amorphous In-Ga mixed oxide with a molar In-to-Ga ratio of 3:1, O atom (bonded to 4 In; 2.94 Å from the defect) (the lower in coupling of 2 such) at an O vacancy holding two H (charge 0; as two H on metals; the missing O was bonded to 4 In; nearest metals In at 2.2 Å, In at 2.2 Å, In at 2.2 Å, In at 2.4 Å and In at 3.7 Å) by r²SCAN (remark: such values missed their lab check; a learned potential made the glass) => C_Q(¹⁷O) -1.89 MHz, asymmetry parameter η of the electric field gradient tensor 0.71
the gas-phase addition RuOF4 + H2S → Ru(OH)(SH)F4 by ωB97X-D3(BJ) (remark: spin-contaminated) => ΔrS(298 K, 1 bar) -102.9 J/(mol K), ZPE contribution to the enthalpy of reaction 5.9 kJ mol⁻¹
Sc,P-codoped polar orthorhombic HfO2 (Pca2₁) with 9.38% Sc and 9.38% P on the cation sites, fully relaxed, one Hf26Sc3P3O64 SQS, uniform shift-across (SA) switching path through Pbcm, O passing through the cation planes by LDA (remark: not checked against measurements) => energy barrier for polarization reversal 144.6 meV per formula unit, E_reversed − E_initial (dopants fixed in place) -1.4 meV per formula unit, spontaneous polarization Ps (half the switched charge along c) 75.9 μC/cm²
the aqueous cleavage of the Zr-N bond of Zr(OH)3-NHZr(OH)3 (a cluster model of the oxidised surface of a nitride of Zr) by HF2⁻, 3 further explicit waters, etchant at 1 mol/L, a path on which the metal first binds the new group by ωB97M-V/SMD//B3LYP-D4 (remark: this method missed its lab check; the change with temperature is unreliable; the metal has fewer neighbors than in many solids, so may react far more easily than its film; the metal may hold too few waters; ωB97M-V's barriers on metals are below measured ones; forms with a further bridge, which can be much lower, were left out) => largest free energy barrier at 80 °C measured from the reactants or any preceding minimum 65.0 kJ mol⁻¹, per-bond log10 TST rate (rate in s⁻¹) for 1 M etchant at T = 80 °C 3.2
4H-SiC, vacancy–S defect pair (VC–SC), hh configuration (hexagonal C site + hexagonal C site), total magnetic moment 1 μB for q = +1 and 0 μB for q = 0 by HSE06 + one-dimensional multiphonon theory (remark: other routes probably dominate; such values missed their lab check badly, and real capture can be far faster) => direct MPE hole capture cross section at 150 K (initial charge 0) 2.5e-20 cm², direct MPE hole capture cross section at 450 K (initial charge 0) 7.5e-20 cm², nonradiative hole capture coefficient at room temperature, direct multiphonon emission, for a centre initially in charge state 0 3.3e-13 cm³/s, activation energy of the hole capture cross section near 300 K for charge state 0 0.03 eV
amorphous Ga-Zn mixed oxide with a molar Ga-to-Zn ratio of 1:2, O atom (bonded to 1 Ga and 2 Zn; to 1 Ga and 3 Zn without the defect; 2.91 Å from the defect) at an O vacancy holding one H (charge -1; as H on metal; the missing O was bonded to 2 Ga and 1 Zn; nearest metals Zn at 1.8 Å, Ga at 1.9 Å, Ga at 2.1 Å, Zn at 2.7 Å and Ga at 3.4 Å) by LAK on r2SCAN geometries (remark: such values missed their lab check; a learned potential made the glass; metals trap two of the electrons, and in HSE06 such forms are almost never as stable as charge +1; the sign means little, as η is near 1) => C_Q(¹⁷O) -3.18 MHz
amorphous In-Zn oxide (In:Zn = 5:1), In atom (bonded to 4 O; 3.24 Å from the defect) at an O vacancy (charge +2; the missing O was bonded to 3 In; nearest metals In at 2.3 Å, In at 2.5 Å, In at 2.8 Å, In at 3.2 Å and In at 3.2 Å) by r²SCAN (remark: such values missed their lab check, which had only other elements; a learned potential made the glass) => ¹¹⁵In C_Q 261 MHz, asymmetry parameter η of the electric field gradient tensor 0.56
the reaction Hf(NH3)CpCl3* → Hf(NH2)CpCl3* + H* on Hf/N-terminated HfN(100) by harmonic transition-state theory on optB88-vdW//rev-vdW-DF2 (remark: the same calculation in rev-vdW-DF2 missed its lab check on barriers; the barrier may be far too high, as the path may not begin at the reactant's lowest pose) => log10 kb (s⁻¹ per site, unit coverages) at 300 °C -11.4
alpha-Al2O3 (space group R-3c), Zr on Al's site next to Zr on Al's site, charge -1, spin 1/2, about Ci symmetry, nucleus: O with 2 Al at 1.74 to 1.83 Å and 2 Zr at 2.09 to 2.12 Å, 2.09 Å from the atom with the most spin, mean of 2 alike by r2SCAN on HSE06 geometries => eQV_zz/h at the ¹⁷O nucleus -2.26 MHz, Voronoi spin population of the atom 0.047 electrons
thermal ALD of NiSi on Ni/Si-terminated NiSi(111) from Ni(dmap)2, then SiH3N(CH3)2, doses: 10 Pa for 2 s then 100 Pa for 10 s, with 5 s purges, dmap: 1-dimethylamino-2-propoxide by a mean-field microkinetic model on r2SCAN+rVV10//rev-vdW-DF2 (worse than guessing on published processes) (remark: this model missed its lab check; the precursor already loosens a ligand as it lands; the model has no sink for the precursor's carbon, so any that stays limits growth; saturation is unsure, as dense layers rebuild the surface; no growth of NiSi, with solid C favoured; that may be false, as this functional puts deposition too far uphill) => net Ni loading per cycle at T = 200 °C 0.0054 atoms/nm², net Si loading per cycle at T = 200 °C 0.011 atoms/nm²
amorphous In-Ga mixed oxide with a molar In-to-Ga ratio of 2:1, In atom (bonded to 6 O; 2.73 Å from the defect) at interstitial H (charge -1; as a hydroxyl; nearest metals In at 2.5 Å, Ga at 2.6 Å, In at 2.6 Å, In at 2.7 Å and In at 3.3 Å) by LAK on r2SCAN geometries (remark: such values missed their lab check, which had only other elements; a learned potential made the glass; metals trap two of the electrons, and in HSE06 such forms are almost never as stable as charge +1) => ¹¹⁵In C_Q -280 MHz
CH3 on the Si-terminated TiSi2(111) slab (Strukturbericht C54, initial Ti adatom density 17.6 per nm²), surface cell area 1.36 nm² by RPBE//rev-vdW-DF2 (remark: the same calculation in rev-vdW-DF2 missed its lab check on clean surfaces; the program warned about an electronic state) => adsorption energy E_ads (negative = bound) -2.34 eV, adsorption energy penalty vs. the clean surface (positive = weaker binding) -0.63 eV
La on Ta's site in amorphous Ta50N32O18, mean over sites by r²SCAN (remark: a learned potential made the glass) => atoms-in-molecules (AIM) charge on La 1.44 e, VB(La) 16.7 Å^3, μ(La) 0 Bohr magnetons, NN distance around La 2.31 Å
rutile TiO2–SiO2 with (101) superlattice ordering, alternating 3 and 1 cation layers, stress-free, space group P21/c by r2SCAN+rVV10 (remark: not checked against measurements) => average bond length at the Ti sites 1.941 Å, shortest Ti–X bond (X = any bonded atom) 1.858 Å, Ti effective coordination number 5.9, largest deviation of Ti from its ideal lattice site 0.17 Å, average bond length at the Si sites 1.805 Å, shortest Si–X bond (X = any bonded atom) 1.733 Å
initial complex formed by IrCl3 and SiHCl3 en route to Ir(SiCl3)Cl2 and HCl via gas-phase silylation, spin triplet by ωB97X-D3(BJ) => Ir-Cl bond length (bond that breaks during the reaction) 2.20 Å, MBO of the Ir–Cl bond that breaks in the reaction 1.09, H-Si bond length (bond that breaks during the reaction) 1.96 Å, MBO of the H–Si bond that breaks in the reaction 0.28, distance between the Ir and Si atoms that become bonded in the reaction 2.39 Å, Mayer bond order of the new Ir–Si bond made by the reaction 0.73
W occupying a Ni site at the coincidence-site-lattice Σ5 (310)[001] symmetric tilt boundary in fluorite NiSi2, solute on the Ni site 1.9 Å away from the interface plane, boundary area of 0.92 nm² per solute atom by r²SCAN (remark: not checked against measurements) => E_seg relative to a substitutional site in bulk NiSi2 (negative if bound) 0.21 eV